Simulation summary

formula	functional	remark	energy change of the surface reaction, each species adsorbed on its own [eV]
reaction Mo(CH3NCH2)(N(CH3)2)* → Mo(N(CH3)2)* + CH3NCH2* on Si-terminated hexagonal MoSi2(10-11)	r2SCAN+rVV10//rev-vdW-DF2	this method puts whole depositions too far uphill	-0.50
the reaction N2* → 2 N* on Al-terminated Al3Ta(110)	RPBE//rev-vdW-DF2	not checked against measurements	-1.49